Calculated properties

Crystal, System, Method, Remark, Result
a-SiO2 (4.1 OH/nm²), "reaction O-H* + Hf(NMe2)4 → O-Hf(NMe2)3* + HNMe2 (Hf(NMe2)4 = tetrakis(dimethylamido)hafnium) at a full inhibitor layer of tris(dimethylamino)(methyl)silane (bound by SiMe(NMe2)3 + H* → SiC5H15N2* + C2H7N; 1.4 per nm²), less one molecule per cell,, A = 1.45 nm², P = 10 Pa", transition-state theory on HSE06-D3(BJ)//r2SCAN+rVV10, not checked against measurements; an upper limit; one patch of a glass that a learned potential made; other bonds change too; the slab has a lower form; with estimated vibrations, "log10 of the net rate per site in s⁻¹ at 150 °C, ignoring competing reactions 4.1; log10 of the net rate per site in s⁻¹ at 250 °C, ignoring competing reactions 4.1; log10 of the net rate per site in s⁻¹ at 350 °C, ignoring competing reactions 4.0"
an isolated pair of neutral Na and Au atoms, "lowest electronic state found, classical scattering by the repulsive part of the potential, by centre-of-mass energy", scalar-relativistic CCSD(T), "not checked against measurements; less sure, as one determinant describes the pair poorly", momentum transfer cross-section σ_mt at a collision energy of 100 eV 3.81 Å²; momentum transfer cross-section σ_mt at a collision energy of 300 eV 2.29 Å²; momentum transfer cross-section σ_mt at a collision energy of 1000 eV 1.18 Å²
"C6H8 (1,3-cyclohexadiene) adlayer on Ir(111)", "1.03 nm² cell, chd: 1,3-cyclohexadiene", RPBE//rev-vdW-DF2, "not checked against measurements; at best metastable in rev-vdW-DF2; a forced packing, past saturation", "E_ads per adsorbate at 3.9 nm⁻² (average, negative = bound) 0.46 eV"
dissociation of adsorbed BCl2 into adsorbed BCl and Cl on Cu(111), -, rev-vdW-DF2, this method missed its lab check, barrier height from the adsorbed reactant to the transition state 0.23 eV